formula & space group & case & theory & calculated smallest direct gap [eV] \\
\hline
alpha-GeTe & R3m & (11-20) surface, 10.4 Å film & RPBE & 0.655 \\